Computed values

According to r2SCAN, a Zn atom (bonded to 4 O; 3.95 Å from the defect) at an O vacancy (charge 0; the missing O was bonded to 2 In, 1 Ga and 1 Zn; nearest metals Zn at 1.5 Å, In at 1.9 Å, Ga at 2.1 Å, In at 3.0 Å and Ga at 3.6 Å) in a-InGaZnO4 cooled at a rate of 3 × 10¹² K/s (remark: not checked against measurements; a learned potential made the glass; includes a lasting rearrangement of the glass; with the core hole its sign may differ) has an initial-state ΔBE(Zn 1s) vs. the Zn mean in the defect-free film of 0.53 eV and an initial-state Zn 1s core-level shift (CLS) from the same atom's binding energy in the pristine structure of 0.27 eV.